First-principles data

Compound; Theory; Length of the breaking C-Si bond in the transition state [Å]; Absolute value of the transition-state imaginary frequency, frozen slab [1/cm]; net Bader charge of the adsorbate at the transition state [e]; E_ZPE(TS) − E_ZPE(IS) [eV]
step Si(CH3)(CHCH2)* → SiCH3* + CH2CH* on the (001) surface of η2-CuAl (b < c < a) with Al/Cu termination; rev-vdW-DF2; 2.36; 98; -1.22; -0.03